Computed values

monoclinic BaP3 (barium phosphide) (C2/m) by r²SCAN+rVV10 => electron effective mass along b 0.28 m_0, electron effective mass along a direction 5° from [001] 0.53 m_0, electron mass in a direction 5° away from the perpendicular to the b–c plane 1.1 m_0
tetragonal NbB2 (niobium diboride) (I4_1/amd) by r²SCAN (remark: metallic, and in good metals electrons carry most of the heat) => electron thermal conductivity ke at room temperature (WF law) 78 W m⁻¹ K⁻¹, ratio of bulk to shear moduli (K/G) 1.42, longitudinal sound velocity 9.20 km s⁻¹, transverse acoustic velocity 5.55 km s⁻¹, mean sound speed 6.13 km s⁻¹, θ_Debye 871 K, minimum lattice thermal conductivity 2.6 W m⁻¹ K⁻¹ [experiment: NbB2 (P6/mmm): Debye temperature 606 K (calorimetric, low temperature, acoustic modes only convention, low-temperature heat capacity)]
rhombohedral Cu3O2 (copper oxide) (R-3m) by r²SCAN => net magnetization 0.18 T, spin polarization at EF -16 %
monoclinic Zr2Ir2BiAs (zirconium iridium bismuth arsenide) (Pm) by r²SCAN => hole effective mass along the b axis 0.36 m_0, effective hole mass along a direction tilted 18° from the normal to the b–c plane 0.57 m_0, effective mass of holes at 18° to the c-axis 1.1 m_0
orthorhombic intermetallic Ba3Zn8 (Immm) by r²SCAN => incompressibility 37 GPa
orthorhombic intermetallic CuAuZn2 (Pmmn) by r²SCAN => heat of formation -0.2 eV per atom
Co2OF3 (Imma) by r²SCAN+U => electron DOS mass mde 8.3 m_0, Nc at room temperature 6.1e+20 cm⁻³, CB1–CB2 separation within the CBM spin channel 0.10 eV, ΔE from CBM to opposite-spin CBM 2.24 eV, effective mass (holes) 6.0 m_0, density of states effective mass of holes 9.8 m_0
Na2LaCeF8 (I-4m2) by HSE06 => theoretical bandgap 4.7 eV
cubic intermetallic LaAuSn (F-43m) by HSE06 => theoretical bandgap 0.3 eV
tetragonal Ca2MnO3 (calcium manganese oxide) (I4/mmm) by r²SCAN+U => electron effective mass m* 0.42 m_0
triclinic C13H16N2O6 (P-1) by r²SCAN+rVV10 => mean C Bader volume 7.6 Å^3, mean H Bader volume 6.3 Å^3, mean O Bader volume 15.0 Å^3, mean N Bader volume 14.6 Å^3
Cu2Ti3V(PO4)6 (P1) by r²SCAN+U => first-neighbor distance r(P–O) 1.51 Å, first-neighbor distance r(Ti–O) 1.87 Å, first-neighbor distance r(V–O) 1.92 Å, first-neighbor distance r(Cu–O) 1.94 Å
monoclinic Ag2CuPt2O6 (silver copper platinum oxide) (C2/m) by r²SCAN => volume per atom 14 A^3/atom
rhombohedral RbNi3(CO3)4 (R32) by HSE06 => theoretical bandgap 0.0 eV
tetragonal Sr4BiAsO (I4mm) by HSE06 => theoretical Eg^dir 1.72 eV, theoretical electronic band gap Eg with SOC included 1.22 eV, theoretical minimum direct band gap with spin-orbit coupling 1.26 eV
tetragonal intermetallic BaZnBi2 (I4/mmm) by r²SCAN+rVV10 => real part ε1 of the complex permittivity for 633 nm light 11, dielectric loss factor ε″ at 633 nm wavelength 8.9
Sr2LaZn2As4 (C2/m) by r²SCAN+rVV10 => heat of formation -1.1 eV per atom
orthorhombic RhSbS (Pbca) by r²SCAN => rhodium electric field gradient (Vzz) -3.37 ×10²¹ V/m², quadrupole asymmetry parameter for rhodium 0.31, antimony electric field gradient (Vzz) 36.6 ×10²¹ V/m², quadrupole asymmetry parameter for antimony 0.10, Sb quadrupolar coupling magnitude 481 MHz, highest NQR transition frequency for Sb 144 MHz
tetragonal intermetallic Mg2Au2In (P4/mbm) by r²SCAN => real part ε1 of the complex permittivity for 633 nm light -25, dielectric loss factor ε″ at 633 nm wavelength 13
monoclinic KInSiSe2S (C2/m) by r²SCAN+rVV10 => potassium electric field gradient (Vzz) 1.15 ×10²¹ V/m², quadrupole asymmetry parameter for potassium 0.04, K quadrupolar coupling magnitude 1.67 MHz, highest NQR transition frequency for K 0.835 MHz, indium electric field gradient (Vzz) -7.25 ×10²¹ V/m², quadrupole asymmetry parameter for indium 0.11
La4GaSbO (Cmcm), 121Sb Mössbauer spectrum by r²SCAN+rVV10 => Sb IS vs. InSb 1.43 mm/s, Mössbauer quadrupole coupling of antimony -2.52 mm/s, antimony electric field gradient (Vzz) 5.76 ×10²¹ V/m², quadrupole asymmetry parameter for antimony 0.13
cubic intermetallic EuSn3 (Pm-3m) by r²SCAN => Fermi-level density of states 0.31 per eV per atom
tetragonal Ba8P5Se (I-4) by r²SCAN+rVV10 => N_5d(EF) of Ba in states/(eV·Ba atom) 0.23, N_3p(EF) of P in states/(eV·P atom) 1.68, N_4p(EF) of Se in states/(eV·Se atom) 0.11
tetragonal intermetallic MgNiRh2 (P4/mmm) by r²SCAN => logarithmic volume derivative of the magnetic moment 1.51, bulk modulus under hydrostatic loading 174 GPa